## gas-phase adduct of Al(CH3)ClF with HF preceding protonolysis to AlClF2 and CH4, singlet state
PW6B95-D3(BJ)//ωB97X-D3(BJ) results
remark: not checked against measurements
enthalpy at 298 K relative to the separated reactants: -51.4 kJ/mol

## entrance-channel complex of the gas-phase RuF5 + SiHCl3 → Ru(SiCl3)F4 + HF silylation, quartet electronic state
PW6B95-D3(BJ)//ωB97X-D3(BJ) results
remark: not checked against measurements
enthalpy at 298 K relative to the separated reactants: -74.4 kJ/mol

## reactant complex of the gas-phase reaction Mo(MeCp)(CO)(NO) + C6H5OH → MoH(OC6H5)(MeCp)(CO)(NO), singlet; second reactant: a molecular model of a phenolic hydroxyl; surface modeled: an oxidised carbon mask, or a resist
PBE0-D3(BJ)//ωB97X-D3(BJ) results
remark: not checked against measurements
enthalpy at 298 K relative to the separated reactants: -116.7 kJ/mol

## reactant-side complex along the gas-phase abstraction path from ReF6 + CH3 to ReF5 + CH3F, triplet multiplicity
ωB97M-V//ωB97X-D3(BJ) results
remark: not checked against measurements; strong spin-orbit coupling is left out
enthalpy at 298 K relative to the separated reactants: 0.3 kJ/mol